Computed values

Q: What does r²SCAN give for the recoil ejection of HfCl from the surface of monoclinic HfO2(-111), initially bare, with 3.1 HCl per nm² added (1.31 nm² cell, 0 K, initial velocity along the outward normal given to the whole HfCl unit, which is anchored by 5 Hf-O bonds and whose Hf sits 2.47 Å below the top atom)?
A: The pre-kick mean Hf-O bond length to the surface is 2.08 angstrom, the r(Hf–Cl) within the group, before the kick is 2.50 angstrom, the initial net Bader charge of the group is 1.88 e, the net atomic charge from Bader analysis of the Hf atom about to be kicked is 2.57 e and the avg. Bader charge (bonded O neighbors, pre-kick) is -1.30 e.